Simulation summary

formula; case; theory; remark; result
Sb impurity at the Σ9 (221)[11̄0] symmetric tilt grain boundary in face-centered cubic Cu; one solute atom per 0.77 nm²; RPBE; only its sign in r2SCAN was checked against measurements; change in ideal work of separation per segregant atom, Rice-Wang thermodynamic model, segregant at its most favourable site on either fracture surface (negative if embrittling) -1.46 eV
Ru(0001)/β-Si₃N₄(0001) CSL heterointerface containing Co; one solute atom per 1.58 nm², matched at 25:3 surface cells, rotated by 30°, Si3N4 strained by 2.6% and 2.6%; RPBE; "the same calculation in r2SCAN missed its lab check; an idealized interface, with no sites tried inside the Si3N4"; Rice-Wang change in work of separation per solute atom, solute on the Ru fracture surface (negative if embrittling) 0.36 eV
Cu in an interstitial site at the (101̄2) twin boundary of WC-structured TaN; one solute atom per 0.69 nm²; r²SCAN; not checked against measurements; "change in ideal work of separation per segregant atom, Rice-Wang thermodynamic model, segregant at its most favourable site on either fracture surface (negative if embrittling) -2.35 eV; change in work of separation per unit area (solute at its most stable site on either fracture surface) -0.55 J m-2; surface binding energy of the solute with respect to an interstitial site in bulk TaN, most stable site on either fracture surface, negative for binding -7.70 eV"
P at the Σ7 (21-30)[0001] symmetric tilt grain boundary in hcp Ru; one solute atom per 0.61 nm²; GGA-PBEsol; "only its sign in r2SCAN was checked against measurements; the host has moments that may be an artifact"; change in ideal work of separation per segregant atom, Rice-Wang thermodynamic model, segregant at its most favourable site on either fracture surface (negative if embrittling) -1.02 eV
substitutional Ru on Cu sites at the (101)[010] symmetric tilt grain boundary of θ-phase CuAl₂; one solute atom per 0.92 nm²; RPBE; "not checked against measurements; a lower structure of the clean boundary exists"; change in ideal work of separation per segregant atom, Rice-Wang thermodynamic model, segregant at its most favourable site on either fracture surface (negative if embrittling) 0.30 eV
P-for-Al substitution at the CSL interface of RuAl(110) and 3C-SiC(111) (Si-terminated); one solute atom per 1.64 nm², matched at 13:20 surface cells, rotated by 16.1°, SiC strained by 0.8% and -1.3%; RPBE; "the same calculation in r2SCAN missed its lab check; an idealized interface, with no sites tried inside the SiC; includes a transfer of charge that parted faces wouldn't have"; Rice-Wang strengthening energy per solute atom (positive = strengthening, negative = embrittling), solute remaining on the SiC surface 1.45 eV
H segregated at the Σ5 (210)[001] symmetric tilt grain boundary in bcc Mo; one solute atom per 0.89 nm²; GGA-PBEsol; only its sign in r2SCAN was checked against measurements; Rice-Wang change in work of separation per solute atom, solute left in its as-cleaved position (negative if embrittling) -0.47 eV
C (Si site) at the Si-term. CoSi₂(111)/Si-term. 3C-SiC(111) coincidence interface; one solute atom per 1.10 nm², matched at 9:13 surface cells, rotated by 13.9°, SiC strained by 1.5% and 1.5%; GGA-PBEsol; "the same calculation in r2SCAN missed its lab check; an idealized interface, with no sites tried inside the SiC; includes a transfer of charge that parted faces wouldn't have"; Rice-Wang strengthening energy per solute atom (positive = strengthening, negative = embrittling), solute remaining on the SiC surface 0.39 eV